DFT results

With r²SCAN, we obtain for the (001) face of tetragonal Sr$_{2}$PtTiO$_{6}$ (I4/m) (remark: may be polar) an E$_{surf}$ of 1.39 J/m^2.

With r²SCAN, we obtain for the (010) face of monoclinic Ce$_{2}$NiRu (P2$_{1}$/c) (non-spin-polarized) an E$_{surf}$ of 0.99 J/m^2.